r2SCAN meta-GGA gives SrAl2TiO6 [R32] a hole effective mass m_h* harmonically averaged over directions of 1.353 m0.